Computed values

* Mg₂Ni₃Pt [Cmcm, orthorhombic], (101) surface: r2SCAN work function 4.15 eV
* HfTi₂Si₆ [Cmcm, orthorhombic], (011) surface: r2SCAN work function 4.76 eV